Simulation summary

Within DFT-r2SCAN, Na5CmO4 in Immm, #71 is found to have a formation energy of -1.89 eV per atom.
Within r2SCAN shifted to the HSE06 gap, Na2ZrSe3 in C2/m is found to have a refractive index at long wavelengths of 2.59, an electronic permittivity of 6.69, a refractive index at 589 nm of 2.98, a birefringence at long wavelengths of 0.186, a birefringence at 589 nm of 0.363 and an onset of direct absorption at 1 per μm of 2.55 eV.
Within DFT-HSE06, PuCr2Rb3Se6 in C2/m, #12 is found to have a theoretical least direct gap of 1.81 eV.
NbAg7S6 in Pc, #7 was studied in DFT-r2SCAN, where its electron density of states mass equals 0.30 m_e, its effective density of conduction states at 300 K equals 4.1e+18 per cm³, its distance to the next conduction band equals 0.42 eV, its hole mass equals 2.8 m_e, its hole density of states mass equals 3.2 m_e and its effective density of valence states at 300 K equals 1.4e+20 per cm³.
BaTiRuO6 in P312 was studied in DFT-r2SCAN, where its theoretical least direct gap equals 0.43 eV.
Ru5VHf2B2 in P4/mbm, #127 was studied in DFT-r2SCAN, where its volume equals 13.1 Å³ per atom.
Within DFT-r2SCAN, Fe3Ti5 in P4/mmm, #123 is found to have a permittivity at 633 nm (ε1) of 11 and a permittivity at 633 nm (ε2) of 35.
Within r2SCAN+rVV10 shifted to the HSE06 gap, C18H36B20Cu2 in P-1, #2 is found to have an onset of direct absorption at 1 per μm of 4.40 eV, a theoretical onset above band gap of 0.08 eV, an onset of direct absorption at 10 per μm of 4.44 eV, a direct absorption at 589 nm of 0.00 per μm and an efficiency of an ideal solar cell 0.5 μm thick by direct absorption of 0.0 %.
InTlRb2F6 in Fm-3m, #225 was studied in DFT-r2SCAN, where its nearest neighbours (In–F) equals 2.07 Å, its nearest neighbours (Tl–F) equals 2.60 Å and its nearest neighbours (Rb–F) equals 3.31 Å.
Within DFT-r2SCAN, GaVTiN in P-3m1, #164 is found to have an interband ε2 (3 eV) of 18 and an interband ε2 (5 eV) of 15.
Within DFT-r2SCAN, Ag4HfSc5 in P4/mmm, #123 is found to have an interband ε2 (0.5 eV) of 66, an interband ε2 (0.75 eV) of 52, an interband ε2 (1 eV) of 25, an interband ε2 (1.25 eV) of 16, an interband ε2 (1.5 eV) of 11 and an interband ε2 (2 eV) of 8.4.
CeYSeS in R3m was studied in DFT-r2SCAN, where its resistivity times mean free path along worst axis equals 33.6 ×10⁻¹⁶ Ω m² and its spin polarisation of current equals -41 %.
Within r2SCAN+rVV10, YLa3Sb2 in Immm, #71 is found to have a nearest neighbours (La–Y) of 3.27 Å, a nearest neighbours (Y–Sb) of 3.29 Å and a nearest neighbours (La–Sb) of 3.35 Å.
Zr6BeK3Cl15 in C2/c, #15 was studied in r2SCAN+rVV10, where its electron density of states mass equals 10 m_e, its effective density of conduction states at 300 K equals 8.1e+20 per cm³, its distance to the next conduction band equals 0.00 eV, its hole mass equals 2.7 m_e, its hole density of states mass equals 2.9 m_e and its effective density of valence states at 300 K equals 1.2e+20 per cm³.
NaNpO6As in P-1, #2 was studied in r2SCAN shifted to the HSE06 gap, where its refractive index at 589 nm (at 27° from c) equals 1.71, its refractive index at 589 nm (at 33° from b) equals 1.75 and its refractive index at 589 nm (at 58° from b) equals 1.78.
C3H14AgClN6OS3 in P-1 was studied in r2SCAN+rVV10, where its hole mass (along a) equals 1.8 m_e.
Within r2SCAN+rVV10 shifted to the HSE06 gap, Na2Cu(CO3)2·3H2O in P21/c is found to have a refractive index at long wavelengths of 1.53, an electronic permittivity of 2.33, a refractive index at 589 nm of 1.54, a birefringence at long wavelengths of 0.080, a birefringence at 589 nm of 0.087 and a Abbe number of 44. As measured, it has a refractive index of 1.53 (chalconatronite, at 589 nm).
PuBrCl2 in Cc was studied in r2SCAN+rVV10, where its site moments (Pu) equals 4.71 μB and its site moments (Br) equals -0.04 μB.
Within DFT-r2SCAN, Ag2Mg5Y in Immm, #71 is found to have a field gradient Vzz (Y) of 6.48 ×10²¹ V/m², a field gradient's asymmetry (Y) of 0.50, a field gradient Vzz (Ag) of 5.65 ×10²¹ V/m² and a field gradient's asymmetry (Ag) of 0.70.
Rb2Mg3SiAs4 in C222 was studied in r2SCAN+rVV10 shifted to the HSE06 gap, where its theoretical onset above band gap equals 0.38 eV, its onset of direct absorption at 10 per μm equals 2.33 eV, its direct absorption at 589 nm equals 1.2 per μm and its efficiency of an ideal solar cell 0.5 μm thick by direct absorption equals 16.9 %.
ordered Pd3Sn0.75Si0.25 in P4/mmm, #123 was studied in DFT-r2SCAN, where its field gradient Vzz (Si) equals -0.56 ×10²¹ V/m² and its field gradient's asymmetry (Si) equals 0.00.
MnAu8Zn5 in I-4 was studied in DFT-r2SCAN, where its states at the Fermi level per eV per atom of its element (Mn 3d) equals 0.33, its states at the Fermi level per eV per atom of its element (Au 5d) equals 0.055 and its states at the Fermi level per eV per atom of its element (Zn 3d) equals 0.006.
Within DFT-r2SCAN, TaFeCoAl in F-43m is found to have a nearest neighbours (Fe–Al) of 2.57 Å, a nearest neighbours (Ta–Co) of 2.57 Å and a nearest neighbours (Ta–Fe) of 2.57 Å.
Within r2SCAN+rVV10, RuTlCl6 in C2/c, #15 is found to have a nearest neighbours (Ru–Cl) of 2.29 Å and a nearest neighbours (Tl–Cl) of 3.11 Å.
Within DFT-r2SCAN, Ga2AuY2 in C2/m, #12 is found to have a resistivity times mean free path along worst axis of 46.7 ×10⁻¹⁶ Ω m².
SrBa4B3N6 in Im-3m, #229 was studied in DFT-r2SCAN, where its mean Bader basin volume (Ba) equals 26.0 Å³, its mean Bader basin volume (Sr) equals 16.0 Å³, its mean Bader basin volume (B) equals 4.1 Å³ and its mean Bader basin volume (N) equals 20.6 Å³.
Within DFT-r2SCAN, AgHoS2 in P4_32_12, #96 is found to have a field gradient Vzz (Ag) of -12.4 ×10²¹ V/m² and a field gradient's asymmetry (Ag) of 0.46.
Within DFT-r2SCAN, Zn4AuSr2Si3 in P-4m2, #115 is found to have an interband ε2 (3 eV) of 18 and an interband ε2 (5 eV) of 6.7.
SnIrFeTi in F-43m, #216 was studied in DFT-r2SCAN, where its interband ε2 (3 eV) equals 21 and its interband ε2 (5 eV) equals 12.
Al4GaCu in I4_1/amd, #141 was studied in DFT-r2SCAN, where its mean interband ε2 from 800 to 2500 nm equals 20.
RhNa5O4 in C2/m, #12 was studied in DFT-r2SCAN, where its energy above hull equals 27 meV/atom, its cohesive energy equals 3.55 eV/atom and its density equals 3.30 g/cm³.
Within DFT-r2SCAN, Al7Ag2Y2Sr in R-3m, #166 is found to have a mean Bader charge (Sr) of 1.33 e, a mean Bader charge (Y) of 1.43 e, a mean Bader charge (Ag) of -1.24 e and a mean Bader charge (Al) of -0.24 e.